Simulation summary

Q: What does r²SCAN give for a neutral In_i center in Y3AgIn5 [P31m] (simulation box of 27 atoms)?
A: The density of states within about 0.4 eV of the Fermi level is 0.456 states/eV per atom.

Q: What does rev-vdW-DF2 give for a Mg_V center in ordered VCl1.5Br1.5 [P-62m] (substituted fraction x = 1/6)?
A: The substitution energy is -1.06 eV.

Q: What does HSE06 give for MgZrPdZn [F-43m]?
A: The density of states within about 0.2 eV of the Fermi level is 0.395 states/eV per atom and the mean Fermi velocity is 4.812 10⁵ m/s.

Q: What does HSE06 give for the (100) facet of Hf2Rh2In [P4/mbm] (7.5 Å thin film) (remark: doubtful: it includes the strain energy of another functional's geometry)?
A: The surface energy is 1.86 J/m².

Q: What does r²SCAN give for the (11-20) facet of Nb4GaC2P [P-6m2] (6.4 Å thin film)?
A: The density of states within about 0.2 eV of the Fermi level is 0.608 states/eV per atom.

Q: What does AM05 give for a Cd_V center in MgV2O5 [Cmcm] (x_Cd = 25%)?
A: The net spin moment of the cell is 1 μB and the largest spin moment on one atom is 0.621 μB.

Q: What does r2SCAN+SOC give for Ni substituting for Ag in α′-Ag3In [Pm-3m] (8.33% Ni)?
A: The density of states within about 0.4 eV of the Fermi level is 0.334 states/eV per atom.

Task: estimate the r²SCAN result for ordered Cd0.75Hg0.25Se [Pmn2_1].
Answer: formation energy -0.63 eV per atom

Q: What does MS-B86bl give for NiAs-type BaO [P6_3/mmc]?
A: The theoretical band gap is 2.85 eV.
When BaO (Fm-3m) is measured, the band gap is 4.2 eV (single crystal).

Q: What does r2SCAN+SOC give for MgTi2Pt2CuZn2 [P-4m2]?
A: The density of states within about 0.4 eV of the Fermi level is 0.503 states/eV per atom.

Task: estimate the r²SCAN result for a Ga_Cd center in MgCdZnS3 [C2] (substituted fraction x = 1/5).
Answer: lattice constant a 5.615 Å, lattice constant b 17.01 Å, lattice constant c 3.972 Å, mean distance from the doped site to its 4 nearest neighbours 2.446 Å and change in volume per atom -0.183 %

Task: estimate the HSE06 result for the (110) surface of TaCo [Cmcm] (8.5 Å film).
Answer: theoretical band gap 0.00 eV

Q: What does WC give for the (001) facet of MoPd12 [Im-3] (11.0 Å thin film)?
A: The work function is 5.00 eV.

Task: estimate the r2SCAN+SOC result for HgZn2S2Te [P3m1].
Answer: theoretical gap between filled and empty levels 0.022 eV

Task: estimate the HSEsol result for a sheet of Ge6SnTe8 [R-3] (1 layer).
Answer: theoretical smallest direct gap 0.705 eV

Task: estimate the PBEsol result for a Fe_Co center in CsCoCl3 [P6_3/mmc] (substituted fraction x = 1/6).
Answer: density of states within about 0.4 eV of the Fermi level 0.650 states/eV per atom, spin polarisation near the Fermi level -86.75 %, net spin moment of the cell 19 μB and largest spin moment on one atom 3.611 μB

Q: What does PET-OMat-S+D3(BJ) (machine-learned potential) give for a neutral Ga-on-Se antisite (site 6 of 6) in In7GaTe2Se6 [P3m1] (48-atom cell, from the pure elements)?
A: The formation energy is 2.72 eV.

Q: What does HISS give for the (101) facet of K2OsO2Cl4 [I4/mmm] (10.8 Å thin film)?
A: The electron affinity is 3.73 eV.

Q: What does LDA give for the (100) facet of AgSnBi [I4mm] (8.4 Å thin film)?
A: The work function is 4.48 eV.

Task: estimate the PBEsol result for Si substituting for Ga (site 2 of 3) in Ca2PtPd3Ga4 [C222] (1 in 12).
Answer: density of states within about 0.4 eV of the Fermi level 0.453 states/eV per atom

Task: estimate the r²SCAN result for Pt4AuCu [P4/mmm].
Answer: formation energy -0.02 eV per atom

Task: estimate the r²SCAN result for ordered BaAu2Si0.5Ge0.5S2Se2 [P2].
Answer: mean distance from Ge to its 4 nearest neighbours 2.314 Å and mean distance from Si to its 4 nearest neighbours 2.227 Å

Task: estimate the N12-SX result for BeCd4S5 [I-4].
Answer: theoretical band gap 2.74 eV

Task: estimate the r²SCAN result for the (10-11) facet of Ag5Al2 [R-3m] (5.0 Å thin film) (remark: doubtful: the cells may differ in a second way, such as a distortion that only some of them made, so their differences needn't come from the stated change).
Answer: surface energy 0.96 J/m²

Q: What does r²SCAN give for a neutral Pt_Fe center in Cr2FePt9 [P4/mmm] (simulation box of 48 atoms)?
A: The mean outward shift of the defect site's first shell of neighbours is 0.040 Å and the largest shift of a host atom is 0.041 Å.

Task: estimate the r2SCAN+rVV10 result for a neutral Sr vacancy in SrRuFeGe2 [I-4m2] (25-atom cell).
Answer: density of states within about 0.4 eV of the Fermi level 0.463 states/eV per atom, spin polarisation near the Fermi level -18.14 %, net spin moment of the cell 11.99 μB and largest spin moment on one atom 2.760 μB

Task: estimate the rVV10 result for SnGe3PbC5 [R3m].
Answer: density of states within about 0.4 eV of the Fermi level 0.245 states/eV per atom

Task: estimate the PBEsol+DMFT result for a neutral Rh_Y center in Y3Rh2AgIn3 [P31m] (simulation box of 27 atoms).
Answer: largest lasting moment of a d shell in the paramagnet 0.076 μB and largest instantaneous moment of a d shell 1.188 μB

Task: estimate the PBEsol result for In3Al4P2As5 [Cm].
Answer: volume 24.2 Å³ per atom

Task: estimate the r2SCAN+rVV10 result for Ti4Co7Ge6 [Im-3m].
Answer: density of states within about 0.4 eV of the Fermi level 0.737 states/eV per atom

Task: estimate the PBEsol result for Gd substituting for Mo in scheelite-type BaMoO4 [I41/a] (1 in 4).
Answer: substitution energy 5.15 eV

Q: What does PET-MAD-S 1.6 (machine-learned potential) give for ordered In0.8Ga0.2N [I4/m]?
A: The volume is 12.0 Å³ per atom.